{"formula": "orthorhombic Nb15Mn", "sg": "Cmmm, No. 65", "xc": "DFT-PBEsol", "density of states within about 0.4 eV of the Fermi energy [states/eV per atom]": 1.250}
{"formula": "hexagonal Nb6FeSn2", "sg": "P-62m, No. 189", "xc": "hybrid DFT (HSE06)", "formation enthalpy [eV per atom]": 0.00}
{"formula": "Ga3AlBSb5", "sg": "R3m", "xc": "DFT (r2SCAN)", "D_calc [g/cm^3]": 5.285, "mean nearest-neighbor separation [Å]": 2.545, "a [Å]": 4.230, "unit-cell parameter c [Å]": 52.06, "average first-shell bond length around the Sb site [Å]": 2.593}
{"formula": "trigonal Sr3Nb2TiO9", "sg": "P-3m1, No. 164", "xc": "DFT-PBEsol", "density of states within about 0.4 eV of the Fermi energy [states/eV per atom]": 0.215, "Hill shear modulus [GPa]": 97.71, "Hill-averaged Young's modulus [GPa]": 249.4, "elastic modulus C11 [GPa]": 309.1, "elastic modulus C12 [GPa]": 114.2, "elastic modulus C13 [GPa]": 133.6}
{"formula": "rhombohedral Cr3MnSe8", "sg": "R-3m, No. 166", "xc": "vdW-DF2", "density of states within about 0.4 eV of the Fermi energy [states/eV per atom]": 0.515, "spin polarisation in the vicinity of the Fermi level [%]": 63.64, "max. atomic spin moment m_s [Bohr magnetons]": 2.961}
{"formula": "monoclinic C6F4I2", "sg": "P21/c, No. 14", "xc": "HSE12", "calculated minimum direct band gap [eV]": 4.403}
{"formula": "orthorhombic Ca2MgO3", "sg": "Immm, No. 71", "xc": "TM", "volume [Å3/atom]": 12.5}
{"formula": "cubic Co8Fe4AlSi3", "sg": "Pm-3m, No. 221", "case": "ε_biax = +1.5% in the (001) plane", "xc": "DFT-PBEsol", "volume [Å3/atom]": 10.9}